Calculated properties

Compound; Symmetry; System; Functional; Result; experiment
Ge5Si6; C2/c, #15; at 6 GPa; DFT-PBEsol; "a-axis lattice constant 8.767 Å; lattice parameter b 7.333 Å; lattice parameter c 11.32 Å; density 4.867 g/cm³; ⟨dNN⟩ 2.445 Å; average first-shell bond length around the Ge site 2.723 Å"; -
MgZnSSe; P3m1; +2.4% biaxial strain in the (0001) plane; DFT-PBEsol; "a-axis lattice constant 4.098 Å; lattice parameter c 6.366 Å; density 3.600 g/cm³; ⟨dNN⟩ 2.402 Å; shortest Se–X distance (X in the first shell) 2.487 Å; maximum distance from Se to its first-shell neighbors 2.600 Å"; -
Sn5GeSi10; P2; -; DFT-r2SCAN; "a-axis lattice constant 5.780 Å; lattice parameter b 11.62 Å; lattice parameter c 5.815 Å; density 4.028 g/cm³; ⟨dNN⟩ 2.461 Å; β angle of the conventional unit cell 90.15 °"; -
ordered Sn0.25Ge0.75Se0.5Te0.5; Pm, #6; -3% biaxial strain in the (001) plane; rev-vdW-DF2; "a-axis lattice constant 4.156 Å; lattice parameter b 4.025 Å; lattice parameter c 12.23 Å; density 6.136 g/cm³; ⟨dNN⟩ 2.693 Å; shortest Se–X distance (X in the first shell) 2.565 Å"; -
Pb2O3; Cmcm, #63; -; DFT-PBEsol; "a-axis lattice constant 3.351 Å; lattice parameter b 11.08 Å; lattice parameter c 8.158 Å; density 10.14 g/cm³; ⟨dNN⟩ 2.246 Å; shortest Pb–X distance (X in the first shell) 2.210 Å"; Pb2O3 (P21/c): density 10.05 g/cm³ (298 K)
ZrWSn2S4; P-6m2; +1.5% biaxial strain in the (0001) plane; rev-vdW-DF2; "a-axis lattice constant 3.394 Å; lattice parameter c 18.13 Å; density 5.884 g/cm³; ⟨dNN⟩ 2.537 Å; shortest Zr–X distance (X in the first shell) 2.559 Å; maximum distance from Zr to its first-shell neighbors 2.559 Å"; -
InB3N3Sb; Pmm2, #25; -; PBE+D3(BJ); "a-axis lattice constant 2.641 Å; lattice parameter b 6.786 Å; lattice parameter c 8.698 Å; density 3.313 g/cm³; ⟨dNN⟩ 1.599 Å; shortest In–X distance (X in the first shell) 2.250 Å"; -
PdNi2; P-3m1, #164; -; DFT-PBEsol; "a-axis lattice constant 2.600 Å; lattice parameter c 6.167 Å; density 10.29 g/cm³; ⟨dNN⟩ 2.478 Å; shortest Pd–X distance (X in the first shell) 2.600 Å; maximum distance from Pd to its first-shell neighbors 2.611 Å"; -
WMo7Ir5Pt3; Pm, #6; +1% uniaxial strain along [001]; DFT-PBEsol; "a-axis lattice constant 6.545 Å; lattice parameter b 2.731 Å; lattice parameter c 13.26 Å; density 16.90 g/cm³; ⟨dNN⟩ 2.696 Å; shortest Mo–X distance (X in the first shell) 2.658 Å"; -
FeGe2; Fmmm, #69; -; DFT-PBEsol; "a-axis lattice constant 4.883 Å; lattice parameter b 8.232 Å; lattice parameter c 8.247 Å; density 8.059 g/cm³; ⟨dNN⟩ 2.491 Å; shortest Ge–X distance (X in the first shell) 2.515 Å"; FeGe2 (tetragonal, I4/mcm): density 7.7 g/cm³
V3Al; Pm-3n; no spin; DFT-PBE; "a-axis lattice constant 4.814 Å; density 5.352 g/cm³; ⟨dNN⟩ 2.478 Å"; V3Al (A15, Pm-3n): a = 4.85 Å
AuMnC2O6; R-3, #148; -; DFT (LDA); "a-axis lattice constant 4.743 Å; lattice parameter c 15.72 Å; density 6.051 g/cm³; ⟨dNN⟩ 1.469 Å; shortest O–X distance (X in the first shell) 1.289 Å; maximum distance from O to its first-shell neighbors 1.289 Å"; -